Computed values

amorphous phase of In-Ga-Zn-O with 3:2:1 cation stoichiometry, O atom (bonded to 1 In, 2 Ga and 1 Zn at 1.92 to 2.37 Å), defect-free, quenched sample 1 by r2SCAN meta-GGA (remark: such values missed their lab check; a learned potential made the glass) → ¹⁷O quadrupole coupling constant (C_Q) 2.88 MHz, EFG asymmetry parameter η 0.82
reaction Rh(EtCp)(cod)* + O* → Rh(cod)* + cyclo[C(CH2CH3)(O)CHCHCHCH]* on Rh(111), cod: 1,5-cyclooctadiene by RPBE//rev-vdW-DF2 (remark: this method puts whole depositions too far uphill) → reaction energy E_rxn, non-interacting separate adsorbates -0.63 eV
Mo₃Al intermetallic (No. 223), self-supporting film (orientation (100), thickness 0.43 nm), 3 atomic layers, both faces Al/Mo-terminated, 300 K, current along the more conductive in-plane <100> axis by PBEsol on rescaled r2SCAN geometries (remark: not checked against measurements; functionals differ widely on its moments) → width-normalized ballistic conductance 5.26 G₀/nm, Sharvin conductance per unit area 0.948 ×10¹⁵ S/m², ballistic conductance per unit area relative to bulk 1.70, ratio of electrical conductivity to that of the bulk for a common constant relaxation time 1.30
cubic diamond (carbon), substitutional Cl dopant (ClC), charge -2, spin 1/2, about Cs symmetry, nucleus: Cl with 3 C at 1.73 to 2.06 Å, part of the defect, 2.06 Å from the atom with the most spin by r2SCAN on HSE06 geometries → ³⁵Cl quadrupole coupling constant -64.0 MHz, Voronoi spin population of the atom 0.187 electrons
pair of neutral Rh and Xe atoms in vacuum, lowest electronic state found, relative to the separate atoms by scalar-relativistic CCSD(T) (remark: not checked against measurements) → pair potential V(r) at r = 1.4 Å 48.18 eV, pair potential V(r) at r = 1.5 Å 31.19 eV, pair potential V(r) at r = 1.6 Å 20.16 eV, pair potential V(r) at r = 1.8 Å 8.117 eV, pair potential V(r) at r = 2 Å 2.684 eV, pair potential V(r) at r = 2.2 Å 0.528 eV
Si (Fd-3m) with Sb on 1.85% of the Si sites (9.2×10²⁰ cm⁻³), periodic array of neutral dopants, at the undoped r2SCAN lattice, no spin-orbit coupling by r2SCAN meta-GGA (remark: the same calculation in HSE06 missed its lab check) → theoretical Eg(charged) − Eg(neutral) for the undoped host with as many extra electrons in jellium -0.010 eV, m*_opt (undoped host + jellium, same electron concentration) 0.363 m₀, unscreened plasma frequency of the undoped host with the same number of electrons in a jellium background 1.87 eV
OSG (SiCOH) with one methyl group per Si atom (modeled as Si₂₂C₂₂O₃₃H₆₆), reaction Si-O + H2O → Si-OH + H-O of one molecule with one Si-O bond, at one 1.62 Å bond picked for a low transition state, with the attacked Si bonded to 3 O and 1 C, and the leaving O to 2 Si at an angle of 152° to the bond by transition-state theory on r2SCAN+rVV10 (remark: not checked against measurements; the glass is a bond-switching model; no tunnelling or back reaction) → pre-exponential factor including the ZPE term at 25 °C (log10 of the value in s⁻¹) 13.8, log10 of the reaction rate constant k in s⁻¹ at 400 °C, starting from the molecular precursor state beside the bond 3.3, reaction rate per bond at 400 °C in equilibrium with a gas reservoir at 1 bar (log10 of the value in s⁻¹) -2.6, pre-exponential factor including the ZPE term at 400 °C (log10 of the value in s⁻¹) 12.8, log10 of the reaction rate constant k in s⁻¹ at 900 °C, starting from the molecular precursor state beside the bond 7.0, reaction rate per bond at 900 °C in equilibrium with a gas reservoir at 1 bar (log10 of the value in s⁻¹) 0.7
O-adsorbed NiAl(110) (θ = 17.3 O/nm², initially adsorbate-free surface), removal of one surface atom as AlO(g), 0.92 nm² cell by rev-vdW-DF2//r2SCAN+rVV10 (remark: not checked against measurements; a rebuilt layer, which a real surface needn't reach; an upper bound; its electronic state is in doubt; r2SCAN+rVV10's magnetism here may be an artefact) → lowest-energy removal cost among the sites examined, any ligands taken off the surface 6.17 eV
cubic (zinc blende) Al₀.₆₇Sc₀.₃₃N with 8.33% cation substitution by Be and 8.33% anion substitution by O, stress-free, one quasi-random Al28Sc16Be4N44O4 cell by HSE06 on r2SCAN+rVV10 geometries (remark: not checked against measurements) → valence band edge relative to the wurtzite VBM, with levels aligned at the anions -0.28 eV, ΔEc relative to wurtzite (anion-aligned) -0.60 eV
silicon (No. 227), ordered alloy formed by replacing 1 out of every 8 Si atoms with Sn, neutral Si7Sn cell of symmetry P-43m, in tension along [111], other stresses relaxed by r2SCAN meta-GGA → smallest silicon–silicon separation at maximum stress between atoms that were neighbours at zero strain 2.4 Å, longest Si–Si bond length at peak stress (bonds as defined in the unstrained crystal) 2.80 Å, minimum Si–Sn distance at maximum stress among atoms that are neighbors in the unstrained crystal 2.58 Å, maximum Si–Sn bond length at peak stress (bonds as defined in the unstrained crystal) 2.82 Å
V_O in amorphous In-Ga-Zn-O (In:Ga:Zn = 3:1:1 at. ratio), mean over sites by r2SCAN meta-GGA (remark: a learned potential made the glass; not checked against measurements; the RPA puts such levels lower in energy; leaves out sites that trap nothing, so probably too deep for the whole film; some of its traps are shallow in r2SCAN, and may ionise in a larger cell) → (2+/0) defect level below the bottom of the conduction band -0.49 eV, Ec − E(+2/0), both charge states taken after any downhill hop -0.67 eV, ε(+2/0) below the CBM, with both charge states at the same site -0.41 eV
RhCl(CO)₂* + AlCl₃* → AlCl₄* + Rh(CO)₂* step on the (110) surface of RhAl with mixed Al/Rh termination by harmonic transition-state theory on rev-vdW-DF2 (remark: this method missed its lab check on barriers; a lower path, on which other bonds change too, may exist; only an estimate, as no saddle converged) → log10 of the forward rate constant in site⁻¹ s⁻¹ at 200 °C and unit coverages 10.8, log10 of the forward rate constant in site⁻¹ s⁻¹ at 300 °C and unit coverages 11.2, log10 of the forward rate constant in site⁻¹ s⁻¹ at 400 °C and unit coverages 11.6, log10 of the reverse rate constant in s⁻¹ at 300 °C, per site at unit coverages 8.4
gaseous ScCl3(OMe2)⁺, doublet, cation of: trichloro(dimethyl ether)scandium by ωB97X-D3(BJ) → highest Hirshfeld-partitioned spin population at a single Cl center 0.50, Hirshfeld spin population on the dimethyl ether ligand 0.00
the reaction CH2CHCCH* → CHCHCCH* + H* on Si-terminated hexagonal MoSi2(10-11) by harmonic transition-state theory on rev-vdW-DF2 (remark: this method missed its lab check on barriers; a much lower path may exist) → log10 kf(200 °C) in s⁻¹ 2.2, log10 kf(300 °C) in s⁻¹ 4.1, log10 kf(400 °C) in s⁻¹ 5.4, log10 of the reverse rate constant in s⁻¹ at 300 °C, per site at unit coverages 4.2, log₁₀ of the surface reaction probability per collision from the gas phase at 300 °C 0.0
SiH₂Br₂(ads) → SiHBr₂(ads) + H(ads) on Si-terminated NbSi₂(10-12) by RPBE//rev-vdW-DF2 (remark: not checked against measurements) → reaction energy E_rxn, non-interacting separate adsorbates -0.41 eV
low-density non-crystalline InGaZnO₄ (mass density 4.75 g/cm³), Zn atom (bonded to 3 O; 3.06 Å from the defect) at an O vacancy holding one H (charge -1; as H on metal; the missing O was bonded to 1 In and 2 Ga; nearest metals Ga at 1.6 Å, Ga at 1.8 Å, In at 2.3 Å, Zn at 3.2 Å and Zn at 3.2 Å) by LAK on r2SCAN geometries (remark: such values missed their lab check; a learned potential made the glass; metals trap two of the electrons, and in HSE06 such forms are almost never as stable as charge +1) → zinc-67 quadrupolar coupling C_Q 49.0 MHz